Computed values

| Crystal | Method | Remark | Result |
|---|---|---|---|
| InAs(111)A [F4̄3m] grown on CdS(0001)B [P6₃mc] | r2SCAN+rVV10 | - | work of separation per unit area 1.68 J m-2; shortest nearest-neighbor distance across the interface 2.51 Å; dipole-induced potential shift at the interface -1.14 eV |
| GeO₂(100) [P4₂/mnm] grown on As₂Te₃(001) [C2/m] | r2SCAN+rVV10 | - | work of separation per unit area 0.216 J m-2; shortest nearest-neighbor distance across the interface 2.93 Å; dipole-induced potential shift at the interface 0.614 eV |
| Sr₂NBr(0001) [R3̄m] grown on Sr₂NI(0001) [R3̄m], fit 2 | r2SCAN+rVV10 | - | work of separation per unit area 1.16 J m-2; shortest nearest-neighbor distance across the interface 3.32 Å; dipole-induced potential shift at the interface -0.272 eV |
| BiFeO₃(112̄0) [R3c] grown on SrTiO₃(110) [Pm3̄m] | r2SCAN+rVV10 | - | work of separation per unit area 2.72 J m-2; shortest nearest-neighbor distance across the interface 1.91 Å; dipole-induced potential shift at the interface 0.597 eV |
| Fm-3m KBr(100) on I-42d CuPN2(101) | r2SCAN+rVV10 | - | work of separation per unit area 0.864 J m-2; shortest nearest-neighbor distance across the interface 2.35 Å; dipole-induced potential shift at the interface -0.685 eV |
| Pt(111) on TeO2(100) (paratellurite structure) | r2SCAN+rVV10 | this method failed a lab check: a work of adhesion's change between two substrates | interface separation energy 0.890 J m-2; W_ad (capped at 2γ_metal) 0.890 J m-2; contact angle 125 ° |
| Im-3m Ta(110) on Cmcm DyCl3(010) | r2SCAN+rVV10 | this method failed a lab check: work of separation | work of separation per unit area 0.233 J m-2 |
| KCl(100) [Fm3̄m] grown on GeSb₂Te₄(0001) [R3̄m] | r2SCAN+rVV10 | - | work of separation per unit area 0.191 J m-2; shortest nearest-neighbor distance across the interface 3.63 Å; dipole-induced potential shift at the interface -0.305 eV |
| double-layer AgIO₃ | r2SCAN+rVV10 | - | separation energy per unit area 0.708 J m-2; shear stiffness 45.8 GPa/nm; vertical distance between the layers' facing surface atoms 2.49 Å |
| La₂O₃(0001) [P3̄m1] grown on BaS₃(101) [P4̄2₁m] | r2SCAN+rVV10 | - | work of separation per unit area 0.618 J m-2; shortest nearest-neighbor distance across the interface 2.50 Å; dipole-induced potential shift at the interface 0.308 eV |
| Al(100) [Fm3̄m] grown on KTaO₃(100) [Pm3̄m] | r2SCAN+rVV10 | this method failed a lab check: work of separation | work of separation per unit area 0.601 J m-2 |
| P63/mcm Sc5Ge3(0001) on Fm-3m Cu(111) | r2SCAN+rVV10 | - | work of separation per unit area 2.50 J m-2; shortest nearest-neighbor distance across the interface 2.42 Å; work function difference (Sc₅Ge₃ minus Cu) -0.751 eV |
| MoSe₂(0001) [P6₃/mmc] grown on Cu₂O(111) [Pn3̄m] | r2SCAN+rVV10 | - | work of separation per unit area 0.651 J m-2; shortest nearest-neighbor distance across the interface 2.42 Å; dipole-induced potential shift at the interface -0.240 eV |
| RbSmO₂(101̄4) [R3̄m] grown on SrTiO₃(110) [Pm3̄m] | r2SCAN+rVV10 | - | work of separation per unit area 0.632 J m-2; shortest nearest-neighbor distance across the interface 2.43 Å; dipole-induced potential shift at the interface -1.39 eV |
| Ba₃Nb₂O₈(011̄2) [R3̄m] grown on Ba₂SnO₄(001) [I4/mmm] | r2SCAN+rVV10 | - | work of separation per unit area 0.614 J m-2; shortest nearest-neighbor distance across the interface 2.50 Å; dipole-induced potential shift at the interface 0.411 eV |
| Zr₃O(0001) [R3̄c] grown on Cu(111) [Fm3̄m], fit 3 | r2SCAN+rVV10 | - | work of separation per unit area 3.95 J m-2; shortest nearest-neighbor distance across the interface 2.58 Å; work function difference (Zr₃O minus Cu) -0.473 eV |